DFT results

Task: estimate the DFT-PBEsol result for the (010) surface of Y2IrSi2 (C2/m) (8.3 Å film).
Answer: density of states within about 0.2 eV of the Fermi level 0.724 states/eV per atom

Q: What does DFT-PBEsol give for the hexagonal AlAgZr(10-10) surface (P-62m, hexagonal) (11.7 Å film)?
A: The density of states within about 0.2 eV of the Fermi level is 0.813 states/eV per atom.